Calculated properties

According to HSE, RhNiAl2(110) (Fm-3m) (thickness t = 16.6 Å) has a calculated band gap of 0.00 eV. At the DFT-LDA level, a neutral Sn antisite on the La site (site 1 of 2) in La8Sn5Te (I-4) (cell size N_atoms = 28) shows an electronic density of states near the Fermi level (within about 0.4 eV) of 0.705 states/eV per atom. At the GGA-PBEsol level, VAu8(110) (I4/mmm) (thickness t = 6.2 Å) (remark: not the ground state; doubtful) shows a spin polarization near the Fermi level of 47.67 %. According to r²SCAN, a neutral Ba vacancy defect in Ba2AlNbO6 (P4/mmm) (cell size N_atoms = 30) has a net spin magnetization integrated over the cell of 2 μ_B and a largest atomic spin magnetic moment of 0.380 μ_B. According to rSCAN, AlB2As3(100) (I-4m2) (thickness t = 3.5 Å) has an ionization potential of 4.87 eV. According to PBEsol+DMFT, TiVN (P4/nmm) has a maximum long-time d-shell magnetic moment in the paramagnetic phase of 0.164 μ_B, an instantaneous d-shell moment (maximum over sites) of 1.855 μ_B and a mass enhancement m*/m of 1.255. At the GGA-PBEsol level, Nb substituting for Sn (site 2 of 3) in Sn3GeS3Se5 (P3m1) (1 in 12) (remark: doubtful: it includes the strain energy of another functional's geometry) shows an energy of substitution of -1.56 eV. At the optB88-vdW level, a neutral Al vacancy (site 4 of 5) in Pt2Cu4Al9 (R3) (30-atom cell, from the pure elements) (remark: doubtful: it includes the strain energy of another functional's geometry) shows an E_form of 0.83 eV. At the GGA-PBEsol level, a (100) surface slab of Mg2LaZn2 (roughly 9 angstroms thick, using the ordered phase's crystallographic axes, outermost lanthanum atoms replaced by cerium) shows an electronic density of states near the Fermi level (within about 0.2 eV) of 1.547 states/eV per atom, a spin polarization near the Fermi level of 50.02 % and a largest atomic spin magnetic moment of 0.991 μ_B. At the GGA-PBEsol level, KGeNO(100) (Pca2_1) (thickness t = 8.6 Å) shows an ionization potential of 4.75 eV. According to HSE, In2GaPSb2 (I-4m2) (remark: doubtful: it includes the strain energy of another functional's geometry) has a ΔEf of -0.23 eV per atom. At the r²SCAN level, YRh2Zn3 (P6/mmm) shows an a-axis lattice constant of 5.251 Å and a cell length c of 4.144 Å. According to HSE12, Zn2SiO4 (I-42m) has a calculated band gap of 5.08 eV. In the lab, Zn2SiO4 (willemite, R-3) shows a band gap of 5.4 eV. According to r²SCAN, Sr2IrGa2 (C2/m) has a ΔEf of -0.54 eV per atom. At the r²SCAN level, a neutral native Cr interstitial in CrSnO2 (P6_3/mmc) (cell size N_atoms = 32) shows an electronic density of states near the Fermi level (within about 0.4 eV) of 0.157 states/eV per atom, a spin polarization near the Fermi level of 16.64 %, a net spin magnetization integrated over the cell of 27.33 μ_B and a largest atomic spin magnetic moment of 2.918 μ_B. At the PET-OMat-S (machine-learned potential) level, the (110) surface of VO2 (Cmcm) (9.3 Å film) shows a surface energy γ of 1.26 J/m2. At the HSE level, Mg2YAs2 (P-3m1) shows an electronic density of states near the Fermi level (within about 0.2 eV) of 0.279 states/eV per atom. According to r²SCAN, Ta2NbVO10 (Amm2) has a calculated maximum bandgap in the neighbourhood of the Fermi energy of 2.308 eV and a calculated energy separation between the highest filled and lowest empty states of 2.308 eV. According to GGA-PBEsol, FeIr2Rh(100) (I4/mmm) (thickness t = 7.6 Å) has a WF of 5.18 eV. According to HSE, ScRhTe (F-43m) has a V/N of 20.4 Å3/atom. At the GGA-PBEsol level, La2MoO6 (I41/acd) shows an a-axis lattice constant of 5.736 Å and a cell length c of 31.93 Å. According to HSE, a neutral Cu vacancy defect in KThCuS3 (Cmcm) (36-atom cell, μi = μi(pure element)) (remark: doubtful: it includes the strain energy of another functional's geometry) has an E_form of 2.14 eV. According to HSE, HfPtCuIn (F-43m) has an electronic density of states near the Fermi level (within about 0.4 eV) of 0.242 states/eV per atom. At the HSE level, CaHOF(010) (Pmn2_1) (thickness t = 11.1 Å) shows a film thickness measured between the outermost atomic centers of 9.829 Å and a shortest interatomic distance of 0.967 Å.